Calculated properties

formula; space group; case; functional; result
UIr2; P6_3/mmc; -; r2SCAN; "shear modulus G 53 GPa; tensile modulus 147 GPa"
In7Si2; P2_1/m; -; PET-MAD, harmonic, on a structure that the potential relaxed and DFT didn't; "lowest Γ-point optical phonon frequency from a machine-learned potential (negative if imaginary) 6 1/cm; MLIP highest zone-center phonon frequency without the non-analytical correction 515 1/cm; phonon ω_min over cell-doubling q (ML potential, < 0 if imaginary) -19 1/cm; MLIP minimum phonon frequency ω_min (negative if imaginary, otherwise 0) -19 1/cm; highest phonon wavenumber calculated with a machine-learning force field 515 1/cm"
Fe4GaSb3; P63/mmc; -; r2SCAN; "density 7.67 g/cm^3; cohesive energy of the solid 3.52 eV/atom; electronic density of states at the Fermi level N(E_F) 0.543 per eV per atom"
In4BiSb3; P2/m; -; r2SCAN+rVV10; "shear modulus G 17 GPa; tensile modulus 41 GPa"
C26H22O2N6S16; P-1; -; HSE06+D3; formation energy 0.05 eV/atom
NaAgCuAuS2; C2/m; -; r2SCAN; net spin moment 0.00 μ_B/atom
MnTiO2(OH)2; Fdd2; -; r2SCAN+U; formation energy -2.14 eV/atom
Hf11N12; R-3m; -; r2SCAN; "shear modulus G 167 GPa; tensile modulus 412 GPa"
chalcopyrite LiAlTe2; -; -; r2SCAN+rVV10; "shear modulus G 14 GPa; tensile modulus 37 GPa"
BaTi2PdAs4; Pbcm; -; r2SCAN; V/N 21.0 Å3/atom
Mg2Cd5FeSn4O16; P1; -; r2SCAN+U; "shear modulus G 47 GPa; tensile modulus 126 GPa"
CuScO3; R3c; -; r2SCAN; V/N 10.4 Å3/atom
La2CuAlO6; R32; -; HSE06; "calculated minimum vertical gap between the valence and conduction bands 2.40 eV; density 6.91 g/cm^3; ΔE vs. competing phases 53 meV atom⁻¹"
AlTi2N3; P6_3mc; -; r2SCAN; V/N 9.9 Å3/atom
NaBaTaVO6; P4/nmm; -; r2SCAN; net spin moment 0.00 μ_B/atom
ZrCoPd2; P4/mmm; -; r2SCAN; formation energy -0.49 eV/atom
LuFe4P2; P4_2/mnm; double counting: fixed, bands: r2scan, kelvin: 600; r2SCAN+DMFT at 600 K with a fixed double counting; relative DMFT spectral weight of the magnetic ions at the poorer gap edge (taken as 0 for no gap or a gap set by a wide band) 0.00 %
YRuSn2; Cmcm; spin-paired calculation; r2SCAN; formation energy -0.56 eV/atom
CaMgCoSnS4; Pm; -; r2SCAN; V/N 22.3 Å3/atom
Ca2Cu3Mn3Ti2Tc6O24; P1; -; r2SCAN+U; calculated minimum vertical gap between the valence and conduction bands 0.52 eV
SrSc12S19; P6_3/mmc; -; HSE06; calculated bandgap energy 2.34 eV
LuSc3O6; R-3m; -; r2SCAN; formation energy -3.64 eV/atom
Rh2RuTe6; C2/m; -; r2SCAN+rVV10; V/N 23.4 Å3/atom
Ti3MnC; P4/nmm; -; r2SCAN; net spin moment 0.00 μ_B/atom